When Sn on In's site with added H near the interface of amorphous HfO2 on amorphous In3GaZn2O8 (6.6 Å into the amorphous In3GaZn2O8 from interface 1) is calculated with r2SCAN (remark: one site in one model; not checked against measurements), the detachment energy of hydrogen as a free atom when the Fermi level lies at the valence band edge of amorphous In3GaZn2O8 is 4.29 eV, the binding energy with respect to atomic H (positive = exothermic binding) at EF = EV + Eg/2 of amorphous In3GaZn2O8 is 3.70 eV and the binding energy with respect to atomic H (positive = exothermic binding) at EF = EC of amorphous In3GaZn2O8 is 3.11 eV.

When the initial uptake of bis(ethylcyclopentadienyl)ruthenium with no inhibitor on bare Ru(0001) versus hydroxylated monoclinic ZrO2(-111), with 4.5 bridging OH per nm² (precursor at 10 Pa) is calculated with transition-state theory on optB88-vdW//r2SCAN+rVV10 (no better than guessing on published processes) (remark: r2SCAN+rVV10 missed its lab check on sticking probabilities; first steps on ideal surfaces, not a film's selectivity; this approach missed its lab check on selectivity; uptake on Ru(0001) may be too high; uptake on ZrO2 may be too high), the log10 of the uptake rate ratio of Ru(0001) to ZrO2 at 150 °C is 12.7, the log10 of the uptake rate ratio of Ru(0001) to ZrO2 at 250 °C is 11.4 and the log10 of the uptake rate ratio of Ru(0001) to ZrO2 at 350 °C is 10.4.

When IrO(hfac) adsorbed on Ir(111) (hfac: hexafluoroacetylacetonate) is calculated with rev-vdW-DF2, the longest intra-adsorbate C-F bond length is 1.36 Å.

We ran r2SCAN+rVV10 on a free-standing (111) slab of polar orthorhombic (Pca21) ZrO2 with 5 cation layers (polar axis ∥ c, double-sided NH3 adsorption at 1 per 46 Å² per face) (remark: not checked against measurements) and found that its mean bond distance from O to its 4 nearest-neighbor cations at the surface the polarization points away from is 2.21 Å and its mean net atomic charge from Bader analysis for oxygen bonded to 4 cations on the face at the negative end of the polarisation is -1.34 e.

We ran optB88-vdW//r2SCAN+rVV10 on the reaction O-H* + Si(nPr)(OMe)3 → O-Si(nPr)(OMe)2* + MeOH (Si(nPr)(OMe)3 = trimethoxy(propyl)silane) on amorphous Ta2O5 surface bearing 4.7 OH groups per nm² (slab cell with a surface area of 1.27 nm²) (remark: r2SCAN+rVV10 missed its lab check on barriers; one patch of a glass that a learned potential made; the saddle may be that of another motion; the slab has a lower form) and found that its ΔE‡ (from the adsorbed state) is 1.14 eV and its transition-state energy relative to the separated reactants is -0.57 eV.

When a pair made of H at an interstitial site and H at an interstitial site (H_i–H_i) in zinc-blende Si0.5Ge0.5 (an ordered alloy, charge 0, C2v symmetry, local vibrational mode: the 2nd highest of 4, mainly a rattling of the whole H2 molecule) is calculated with r2SCAN, the fraction of the mode's kinetic energy on the other of the two defect H atoms is 0.55, the fraction of the mode's kinetic energy on one of the two H atoms of the defect is 0.42 and the displacement angle θ relative to ⟨111⟩ (other H of the two in the defect) is 18 degrees.

We ran PBEsol on the band of the N-C stretch of CH2 bonded to C and N (mixed with the rock of CH3 bonded to C; the 3rd highest in wavenumber of 3 such; one mode per cell) at the reacting site after the step Hf(NEtMe)4 → Hf(NEtMe)3* + NEtMe* on pristine β-Si3N4(0001) (A_cell = 1.5 nm²) (remark: the product may have lower forms) and found that its mean length of the bonds involved in the stretch is 1.500 Å.

When the gas-phase bond fission of SbF2Br yielding SbFBr + F is calculated with ωB97M-V//ωB97X-D3(BJ) (remark: not checked against measurements), the energy required to break the bond at T = 0 K is 4.71 eV.

We ran r2SCAN+rVV10//rev-vdW-DF2 on the reaction SiCl3OH* → SiCl3* + OH* on Si-terminated hexagonal MoSi2(10-11) (remark: not checked against measurements) and found that its ΔE_rxn (species adsorbed separately) is -0.43 eV.

We ran r2SCAN+rVV10 on Gd-doped antipolar orthorhombic Pbca ZrO2 with 6.25% Gd on the cation sites and 1.56% charge-compensating O vacancies on the O sites (coherent with the (111) plane of the polar phase at +1% biaxial strain, in its own most stable orientation, one SQS supercell (Zr30Gd2O63)) (remark: not checked against measurements) and found that its shortest cell edge in the pseudocubic setting is 5.083 Å, its intermediate pseudocubic lattice parameter is 5.138 Å and its largest of the three pseudocubic cell lengths is 5.292 Å.

We ran PBE0-D3(BJ)//ωB97X-D3(BJ) on the gas-phase ion-pair formation e⁻ + nPrOH → C2H5⁻ + CH2OH⁺ + e⁻ (parent molecule: 1-propanol) (remark: not checked against measurements) and found that its thermodynamic energy threshold E_thr at 0 K is 11.51 eV.

When hexagonal ZnO (P63mc) in which Ga substitutes for 2.08% of the Zn (dopant concentration 8.8×10²⁰ cm⁻³) (periodic neutral impurities, r2SCAN lattice of the undoped host, spin-orbit coupling neglected) is calculated with HSE06 on r2SCAN geometries (remark: this method missed its lab check), the optical effective mass along the c axis (undoped host, rigid bands, same electron concentration) is 0.408 mₑ and the optical effective mass perpendicular to the c axis (undoped host, rigid bands, same electron concentration) is 0.425 mₑ.

We ran scalar-relativistic Hartree-Fock on a free pair of neutral lithium and beryllium atoms (lowest potential curve found, separated-atom asymptote set to zero) (remark: not checked against measurements) and found that its interaction energy at a separation of 2 Å is 0.552 eV and its interaction energy at a separation of 2.2 Å is 0.120 eV.

We ran PBEsol on O atoms randomly occupying interstitial sites in IrAl (Pm-3m) (c = 11.8/100 per lattice site) (remark: a cell changed shape, which a film might not allow; not fully relaxed) and found that its mass density is 12.6 g cm⁻³ and its (V − V_perfect)/V_perfect at equal number of lattice sites (uncertainty ≥ 0.5 pp) is 9.5 %.

We ran CCSD(T)//ωB97X-D3(BJ) on the gas-phase bond fission of SiOI2 yielding SiOI + I (remark: not checked against measurements) and found that its energy required to break the bond at T = 0 K is 2.64 eV.

When intact Hf–O bond near the amorphous HfO2/amorphous InGaZnO4 interface (1.5 Å into the amorphous HfO2 from interface 2, total charge 0, reaction: Hf-O + H2 → Hf-H + H-O) is calculated with RPBE (remark: one path at one site in one model; not checked against measurements), the reaction energy is 0.36 eV.

We ran r2SCAN-D4/SMD//B3LYP-D4 on the aqueous reaction H3PO4 + H10N6OSi4 (SMILES O[Si]12N[SiH]3N[SiH](N[SiH](N3)N1)N2) → H13N6O5PSi4 (SMILES N[SiH]1N[SiH]2N[SiH](N1)N[Si](O)(OP(=O)(O)O)N2) (undissociated molecules at 1 mol/L in pure water, no explicit solvent) (remark: checked against only a few measurements) and found that its ΔG at 25 °C is -144.5 kJ mol⁻¹.

We ran transition-state theory on r2SCAN+rVV10 on the reaction O-H* + Mo(PhEt)2 → O-Mo(PhEt)(PhEt·H)* (Mo(PhEt)2 = bis(ethylbenzene)molybdenum) at a full inhibitor layer of trimethoxy(propyl)silane (bound by Si(nPr)(OMe)3 + H* → SiC5H13O2* + CH4O; 2.8 per nm²) on amorphous SiO2 surface bearing 4.1 OH groups per nm² (in-plane cell area 1.45 nm², pressure of the gas 10 Pa) (remark: not checked against measurements; an unconfirmed saddle; one patch of a glass that a learned potential made; the product can fall back, so it assumes a further step that takes 1 s; the slab has a lower form; with estimated vibrations) and found that its log₁₀ of the net reaction rate per surface site (s⁻¹) at 150 °C, side reactions ignored is -44.9, its log₁₀ of the net reaction rate per surface site (s⁻¹) at 250 °C, side reactions ignored is -39.3 and its log₁₀ of the net reaction rate per surface site (s⁻¹) at 350 °C, side reactions ignored is -35.5.

When gaseous In(SiCl3)Cl2 (name: dichloro(trichlorosilyl)indium) is calculated with ωB97M-V//ωB97X-D3(BJ) (remark: not checked against measurements), the ionization energy without geometry relaxation is 10.40 eV, the first adiabatic ionization energy is 9.61 eV, the vertical electron affinity EA_v is 1.06 eV, the electron affinity (adiabatic) is 2.40 eV and the VDE of the anion is 3.42 eV.

We ran harmonic transition-state theory on optB88-vdW//rev-vdW-DF2 on the surface reaction AlH3Cl(ads) + MoO2Cl(ads) → MoHO2Cl(ads) + AlH2Cl(ads) on Mo(110) (remark: the same calculation in rev-vdW-DF2 missed its lab check on barriers; the barrier may be far too high, as the path may not begin at the reactant's lowest pose; the path may not begin at the reactant's pose; only an estimate, as no saddle converged) and found that its 300 °C reverse rate constant per site at unit coverages, log10(k/s⁻¹) is -0.3.

When a free pair of neutral tantalum and bismuth atoms (lowest-energy electronic solution found) is calculated with scalar-relativistic r2SCAN, the HOMO eigenvalue at an interatomic distance of 1 Å is -4.57 eV, the HOMO eigenvalue at an interatomic distance of 1.1 Å is -4.07 eV, the HOMO eigenvalue at an interatomic distance of 1.2 Å is -4.82 eV, the HOMO eigenvalue at an interatomic distance of 1.3 Å is -4.25 eV, the HOMO eigenvalue at an interatomic distance of 1.4 Å is -4.41 eV and the HOMO eigenvalue at an interatomic distance of 1.5 Å is -4.41 eV.

When an In atom (bonded to 6 O; to 5 O without the defect; 2.75 Å from the defect) at an O vacancy holding two H (charge +2; as one H on metal and a hydroxyl; the missing O was bonded to 2 In and 1 Ga; nearest metals Ga at 1.9 Å, In at 2.3 Å, In at 2.3 Å, Ga at 3.6 Å and In at 3.7 Å) in a-InGaO (In:Ga = 1:1) is calculated with LAK on r2SCAN geometries (remark: such values missed their lab check, which had only other elements; a learned potential made the glass), the C_Q (e²qQ/h) of ¹¹⁵In is 315 MHz.

When a free pair of neutral iron and barium atoms (lowest-lying state found, unrestricted orbitals) is calculated with scalar-relativistic Hartree-Fock (remark: unlike r2SCAN's), the difference between the numbers of majority- and minority-spin electrons at 0.4 Å is 2, the difference between the numbers of majority- and minority-spin electrons at 0.5 Å is 2, the difference between the numbers of majority- and minority-spin electrons at 1.3 Å is 2, the difference between the numbers of majority- and minority-spin electrons at 1.4 Å is 2, the difference between the numbers of majority- and minority-spin electrons at 1.5 Å is 2 and the difference between the numbers of majority- and minority-spin electrons at 1.6 Å is 2.

When one HF molecule in amorphous SiO2 with one OH group to six Si (modelled as Si36O75H6) (at one cell's bottleneck, in a ring of 9 Si and 9 O atoms, centred 2.17 Å from the nearest atom of the undisturbed glass, closest contact H to O 1.73 Å) is calculated with transition-state theory on r2SCAN+rVV10 (remark: not checked against measurements; the glass is a bond-switching model; uncertain by an order of magnitude or more; a real film may be far more permeable), the common logarithm of that cell's permeation coefficient in mol/(m s Pa) for a dilute gas at 200 °C is -13.6 and the common logarithm of that cell's permeation coefficient in mol/(m s Pa) for a dilute gas at 400 °C is -13.9.